With vdW-DF2, we obtain for monoclinic NaH3Se2O6 (sodium trihydrogen selenite) (No. 14) an energy of formation of -1.06 eV per atom. In experiments on NaH3Se2O6 (P21/c), the formation enthalpy is -1.1372 eV/atom (single crystal, 298.15 K, solution/reaction calorimetry). Calculations on diamond-cubic germanium (No. 227) with B3LYP yield a Debye temperature of 367 K. Measurements on it find a Debye temperature of 360 K (diamond, mean value). With B3LYP, we obtain for tetragonal TlS (I4/mcm) a lattice constant a of 8.215 Å and a lattice constant c of 7.055 Å. In the lab, TlS (I4/mcm) shows a = 7.79, c = 6.79 Å (tetragonal). Calculations on chalcopyrite zinc tin arsenide with SCAN yield an isotropic shear modulus of 35.6 GPa, an isotropic Young's modulus of 89.6 GPa, an isotropic Poisson's ratio of 0.260, an elastic constant C11 of 93.3 GPa, an elastic constant C12 of 46.8 GPa and an elastic constant C13 of 46.2 GPa. In the lab, it shows a Young's modulus of 97.7 GPa.